First-principles data

- Al₃RuTa₂ in P6₃/mmc: PBEsol+DMFT largest lasting moment of a d shell in the paramagnet 0.120 μB, largest instantaneous moment of a d shell 1.452 μB, mass enhancement of the quasiparticles 1.053
- indium selenoiodide in C2/m: r2SCAN+D3(BJ) hole mass (harmonic mean over directions) 0.586 m_e
- Ag₂GeTe₃ in Cmc2₁, lattice parameters set to Ag₂SiTe₃ values: r²SCAN mean distance to the nearest neighbour 2.632 Å, mean distance from the Ge site to its 4 nearest neighbours 2.610 Å
- ZnMg₃Te₄ in P4̄3m: r²SCAN computed band gap 2.41 eV
- InTaO4 in I41/a: GW (G0W0 from HSE06) computed smallest direct gap 4.568 eV
- Cs₂H₄AsP in Imm2: GGA-PBEsol volume 21.4 Å³/atom
- Al₄Si₃GeP₄ in Cm: AK13 electron effective mass 0.41 m_e
- AlIrRuHf in F4̄3m, +1% uniaxial strain parallel to [111]: HSEsol volume 14.9 Å³/atom
- Zn₂Ni₂NbTi in P3̄m1, +2% uniaxial strain parallel to [11̄00]: rMS-RPBEl density of states within about 0.2 eV of the Fermi level 0.436 states/eV per atom
- Ba3Mg3Pd3Zn2Cd in Cm: GGA-PBEsol volume 26.1 Å³/atom
- MgSrS₂O₈ in R3̄, (0001) in-plane biaxial strain of -1.5%: r²SCAN lowest optical phonon at the zone centre (negative if imaginary) 101.9 cm⁻¹
- SnZrS₂Se₂ in C2/m: r2SCAN+rVV10 lattice constant a 6.453 Å, lattice constant b 3.727 Å, lattice constant c 12.07 Å, density 4.940 g/cm³, mean distance to the nearest neighbour 2.634 Å, mean distance from Zr to its 6 nearest neighbours 2.679 Å
- Cd₄MgS₅ in R3m, (112̄0) in-plane biaxial strain of -1.2%: r²SCAN volume 24.5 Å³/atom
- Cs2AuPbF6 in Fm-3m: SevenNet-l3i5 (machine-learned potential) lowest optical phonon at the zone centre (negative if imaginary) 22.67 cm⁻¹
- K₂Rb₃I₅ in Immm: HSEsol computed band gap 4.05 eV
- AuTiHf in P4/nmm: MACE-MPA-0 (machine-learned potential) (remark: without LO-TO splitting) highest zone-center phonon 264 cm-1
- ZnLiY₄ in P4/mmm: MACE-MPA-0 (machine-learned potential) lowest optical phonon at the zone centre (negative if imaginary) 63.23 cm⁻¹
- strontium metaniobate in Pbam: GGA-PBEsol formation energy -2.92 eV/atom
- ZrTe2 in R-3m, -1% biaxial strain in the (0001) plane: HSE06+D3(BJ) density of states within about 0.2 eV of the Fermi level 0.222 states/eV per atom, mean Fermi velocity 6.248 10⁵ m/s, energy relative to the unstrained cell 1.755 meV/atom, mean in-plane stress, positive in tension -0.818 GPa
- MoSnTe₄ in Pmmn: rVV10 (remark: without LO-TO splitting) highest zone-center phonon 202 cm-1
- CaAg2GeSi in I4mm: OFR2 density of states within about 0.2 eV of the Fermi level 0.288 states/eV per atom
- Y₈Si₅C in I4̄, (001) in-plane biaxial strain of +2.4%: GGA-PBEsol lowest optical phonon at the zone centre (negative if imaginary) 28.18 cm⁻¹
- K4SnPbSe2Te2 in Pm: rev-vdW-DF2 hole mass (harmonic mean over directions) 0.552 m_e
- Pt₇Hf in Fm3̄m: TM computed band gap 0.00 eV